DFT results

Formula; Case; Functional; Remark; Log10 of the rate constant of the reaction from the adsorbed state in s⁻¹ (250 °C)
amorphous HfO2 with 6.7 OH per nm²; "reaction O-[C3H9Si]* + Hf(NMe2)4 → O-Hf(NMe2)3* + [C3H9Si]NMe2 (Hf(NMe2)4 = tetrakis(dimethylamido)hafnium) at a full inhibitor layer of chlorotrimethylsilane (bound by SiMe3Cl + H* → SiC3H9* + HCl; 2.5 per nm²), 1.19 nm² cell, gas at 10 Pa"; transition-state theory on ωB97M-V//r2SCAN+rVV10; "not checked against measurements; an unconfirmed saddle; one patch of a glass that a learned potential made; other bonds change too; with estimated vibrations"; -9.8
bare W(110) slab; "reaction Hf(OtBu)4 → Hf(OtBu)3* + OtBu* (Hf(OtBu)4 = tetrakis(tert-butoxo)hafnium) at a full inhibitor layer of acetic acid (bound by AcOH → C2H3O2* + ½ H2; 7.4 per nm²), less one molecule per cell,, A = 1.48 nm², P = 10 Pa"; transition-state theory on rev-vdW-DF2//r2SCAN+rVV10; "not checked against measurements; from a constrained structure, not a true saddle; the inhibitors move aside, over an unknown barrier; with estimated vibrations"; -45.9
a-SiO2 with an OH site density of 4.1 sites/nm²; reaction phenol → OPh* + H* (by O-H scission, opening one of the surface's Si-O bonds), A = 1.45 nm², P = 10 Pa; transition-state theory on ωB97M-V//r2SCAN+rVV10; "r2SCAN+rVV10 missed its lab check on sticking probabilities; a lower path may exist; one patch of a glass that a learned potential made; the adsorbed and transition states count from slightly different forms of the surface; the slab has a lower form; with estimated vibrations"; -2.1
amorphous Al2O3 with 7.2 OH per nm²; "reaction Mo(CO)6 → Mo(CO)5* + CO at a full inhibitor layer of HCOOH (bound by HCOOH + OH* → CHO2* + H2O; 4.5 per nm²), 1.11 nm² cell, gas at 10 Pa"; transition-state theory on HSE06-D3(BJ)//r2SCAN+rVV10; "not checked against measurements; from a constrained structure, not a true saddle; one patch of a glass that a learned potential made; the slab has a lower form; with estimated vibrations"; -10.3
bare Ru(0001) slab; "reaction [C2H3O2]* + Hf(NMe2)4 → NMe2* + [C2H3O2]Hf(NMe2)3* (Hf(NMe2)4 = tetrakis(dimethylamido)hafnium) at a full inhibitor layer of acetic acid (bound by AcOH → C2H3O2* + ½ H2; 7.6 per nm²), A = 1.57 nm², P = 10 Pa"; transition-state theory on optB88-vdW//r2SCAN+rVV10; "not checked against measurements; from a constrained structure, not a true saddle; its electronic state is in doubt; with estimated vibrations"; -40.6
NH2/OH/NH-terminated amorphous Si2N2O (1.7, 3.4 and 3.4 groups/nm², respectively); reaction MoF6 → MoF5* + F* (opening one of the surface's Si-N bonds), A = 1.18 nm², P = 10 Pa; transition-state theory on rev-vdW-DF2//r2SCAN+rVV10; "this method missed its lab check on sticking probabilities; a higher saddle may lie on the way; includes a surface proton's move; its edge-sharing tetrahedra may be unusually reactive; one patch of a glass that a learned potential made; the slab has a lower form; with estimated vibrations"; -1.1
bare Mo(110) slab; "reaction Ru(tmm)(CO)3 → C7H5O3Ru* + H* (by C-H scission; Ru(tmm)(CO)3 = tricarbonyl(trimethylenemethane)ruthenium) at a full inhibitor layer of acetylacetone (enol) (bound by Hacac → C5H7O2* + ½ H2; 3.3 per nm²), A = 1.54 nm², P = 10 Pa"; transition-state theory on rev-vdW-DF2//r2SCAN+rVV10; "not checked against measurements; with estimated vibrations"; -16.6
bare Cu(111); reaction MoCp2H2 → MoH2(C5H5)* + C5H5* (MoCp2H2 = bis(cyclopentadienyl)dihydridomolybdenum), 0.88 nm² cell, gas at 10 Pa; transition-state theory on optB88-vdW//r2SCAN+rVV10; "r2SCAN+rVV10 missed its lab check on sticking probabilities; a higher saddle may lie on the way; the saddle covers only part of the step; with estimated vibrations"; 2.3